{"compound": "H₂O₂Zn₂", "space_group": "Pmn2₁, orthorhombic", "method": "r²SCAN", "ρ [g/cc]": 4.27, "E_compound − E_competing phases [meV per atom]": 63, "cohesive energy of the solid [eV per atom]": 3.24}
{"compound": "Ir₇Ta", "space_group": "P4/mmm, tetragonal", "method": "r²SCAN", "ρ [g/cc]": 21.79, "E_compound − E_competing phases [meV per atom]": 61, "cohesive energy of the solid [eV per atom]": 7.54, "DOS at EF [per eV per atom]": 0.80}
{"compound": "O₇Si₂Sr₃", "space_group": "P2₁/c, monoclinic", "method": "r²SCAN", "ρ [g/cc]": 3.90, "E_compound − E_competing phases [meV per atom]": 7, "cohesive energy of the solid [eV per atom]": 6.16}
{"compound": "BaHfN₂", "space_group": "P4/nmm, tetragonal", "method": "r2SCAN+rVV10", "ρ [g/cc]": 8.05, "E_compound − E_competing phases [meV per atom]": -111, "cohesive energy of the solid [eV per atom]": 6.27}
{"compound": "Ba₄Nb₄O₁₃Ti₂", "space_group": "Fmm2, orthorhombic", "method": "r²SCAN", "ρ [g/cc]": 6.32, "E_compound − E_competing phases [meV per atom]": 42, "cohesive energy of the solid [eV per atom]": 6.49, "DOS at EF [per eV per atom]": 0.11}
{"compound": "Al₂C₂Mg", "space_group": "P6₃mc, hexagonal", "method": "r²SCAN", "ρ [g/cc]": 2.79, "E_compound − E_competing phases [meV per atom]": -39, "cohesive energy of the solid [eV per atom]": 5.02}
{"compound": "AlAs₄LiSi₂", "space_group": "Pmn2₁, orthorhombic", "method": "r²SCAN", "ρ [g/cc]": 3.73, "E_compound − E_competing phases [meV per atom]": 40, "cohesive energy of the solid [eV per atom]": 3.59}
{"compound": "As₂Ca₁₅Mg₆S₁₂Sb₄", "space_group": "C2/m, monoclinic", "method": "r2SCAN+rVV10", "ρ [g/cc]": 3.10, "E_compound − E_competing phases [meV per atom]": 76, "cohesive energy of the solid [eV per atom]": 4.35}
{"compound": "CdHg₁₀RuS₈Se₄", "space_group": "P1, triclinic", "system": "non-spin-polarized", "method": "r2SCAN+rVV10", "ρ [g/cc]": 7.46, "cohesive energy of the solid [eV per atom]": 2.31, "DOS at EF [per eV per atom]": 0.064}
{"compound": "CaHf₄N₆", "space_group": "C2, monoclinic", "method": "r²SCAN", "ρ [g/cc]": 9.63, "E_compound − E_competing phases [meV per atom]": 83, "cohesive energy of the solid [eV per atom]": 6.90}
{"compound": "As₃NaO₁₂Ti₂", "space_group": "R3̄, rhombohedral", "method": "r²SCAN", "ρ [g/cc]": 3.53, "cohesive energy of the solid [eV per atom]": 5.05}
{"compound": "As₂Ir₂OsS₄", "space_group": "P2₁/c, monoclinic", "system": "non-spin-polarized", "method": "r²SCAN", "ρ [g/cc]": 9.57, "cohesive energy of the solid [eV per atom]": 5.02}
{"compound": "As₇Te₂Zn₁₂", "space_group": "P1, triclinic", "method": "r²SCAN", "ρ [g/cc]": 5.61, "E_compound − E_competing phases [meV per atom]": 28, "cohesive energy of the solid [eV per atom]": 2.27, "DOS at EF [per eV per atom]": 0.17}
{"compound": "Mn₃N", "space_group": "I4/mmm, tetragonal", "method": "r²SCAN", "ρ [g/cc]": 6.13, "E_compound − E_competing phases [meV per atom]": 49, "cohesive energy of the solid [eV per atom]": 3.95, "DOS at EF [per eV per atom]": 0.39}
{"compound": "Heusler LiNi2Ge", "space_group": "Fm-3m", "system": "no spin", "method": "r²SCAN", "ρ [g/cc]": 7.38, "cohesive energy of the solid [eV per atom]": 4.00, "DOS at EF [per eV per atom]": 0.593}
{"compound": "SrCa2O3", "space_group": "C2/m", "method": "r²SCAN", "ρ [g/cc]": 4.01, "E_compound − E_competing phases [meV per atom]": 28, "cohesive energy of the solid [eV per atom]": 5.52}
{"compound": "AlHO₄Sr₃", "space_group": "I4/mcm, tetragonal", "method": "r²SCAN", "ρ [g/cc]": 4.65, "E_compound − E_competing phases [meV per atom]": -24, "cohesive energy of the solid [eV per atom]": 5.28}
{"compound": "Cs₂Pd₃S₄", "space_group": "Fmmm, orthorhombic", "method": "GGA-PBEsol", "ρ [g/cc]": 5.07, "E_compound − E_competing phases [meV per atom]": -88, "expt.": "Cs2Pd3S4 (C2/m): density = 5.07 g/cm³ (X-ray)"}
{"compound": "Ga₁₁Li₅S₃Sb₆Se₉Si", "space_group": "P1, triclinic", "method": "r2SCAN+rVV10", "ρ [g/cc]": 4.48, "E_compound − E_competing phases [meV per atom]": 40, "cohesive energy of the solid [eV per atom]": 3.46}
{"compound": "Al₃GaLi₄O₈", "space_group": "C2, monoclinic", "method": "r²SCAN", "ρ [g/cc]": 3.01, "E_compound − E_competing phases [meV per atom]": 15, "cohesive energy of the solid [eV per atom]": 5.43}
{"compound": "I₂Nb", "space_group": "I4̄m2, tetragonal", "method": "optB86b-vdW", "ρ [g/cc]": 4.82, "E_compound − E_competing phases [meV per atom]": 123, "DOS at EF [per eV per atom]": 0.39}
{"compound": "CaCuF₈LiZr", "space_group": "I4̄, tetragonal", "method": "HSE", "ρ [g/cc]": 3.98, "E_compound − E_competing phases [meV per atom]": 65}
{"compound": "enargite-type Cu₃PS₄", "method": "r²SCAN", "ρ [g/cc]": 4.24, "E_compound − E_competing phases [meV per atom]": -64, "cohesive energy of the solid [eV per atom]": 3.73}
{"compound": "C₄Hf₂ScTa", "space_group": "P4/mmm, tetragonal", "method": "r²SCAN", "ρ [g/cc]": 10.82, "E_compound − E_competing phases [meV per atom]": 74, "cohesive energy of the solid [eV per atom]": 7.78, "DOS at EF [per eV per atom]": 0.17}
{"compound": "TlTiS4", "space_group": "P21/c", "method": "r2SCAN+rVV10", "ρ [g/cc]": 4.44, "E_compound − E_competing phases [meV per atom]": -4, "cohesive energy of the solid [eV per atom]": 4.17}
{"compound": "S₇Ti₆", "space_group": "Pmm2, orthorhombic", "method": "r2SCAN+rVV10", "ρ [g/cc]": 4.22, "cohesive energy of the solid [eV per atom]": 5.52, "DOS at EF [per eV per atom]": 0.129}
{"compound": "Hf₂₀Se₁₂Sr", "space_group": "P2₁/m, monoclinic", "method": "r²SCAN", "ρ [g/cc]": 10.53, "E_compound − E_competing phases [meV per atom]": 33, "cohesive energy of the solid [eV per atom]": 5.86, "DOS at EF [per eV per atom]": 0.22}
{"compound": "HfO₂Se₂Zr", "space_group": "P2₁, monoclinic", "method": "r²SCAN", "ρ [g/cc]": 7.72, "E_compound − E_competing phases [meV per atom]": 70, "cohesive energy of the solid [eV per atom]": 6.42}
{"compound": "Ta2MoBAs", "space_group": "Cmcm", "method": "r2SCAN+rVV10", "ρ [g/cc]": 12.37, "E_compound − E_competing phases [meV per atom]": 93, "cohesive energy of the solid [eV per atom]": 6.93, "DOS at EF [per eV per atom]": 0.23}
{"compound": "As₂MgZn", "space_group": "P2₁/c, monoclinic", "method": "r2SCAN+rVV10", "ρ [g/cc]": 4.85, "E_compound − E_competing phases [meV per atom]": 73, "cohesive energy of the solid [eV per atom]": 2.78}
{"compound": "IrO₆Sr₄", "space_group": "R3̄c, rhombohedral", "method": "r²SCAN", "ρ [g/cc]": 6.51, "E_compound − E_competing phases [meV per atom]": -22, "cohesive energy of the solid [eV per atom]": 5.35}
{"compound": "C₄Ti₄W", "space_group": "I4/m, tetragonal", "method": "r²SCAN", "ρ [g/cc]": 7.00, "E_compound − E_competing phases [meV per atom]": 74, "cohesive energy of the solid [eV per atom]": 7.15, "DOS at EF [per eV per atom]": 0.38}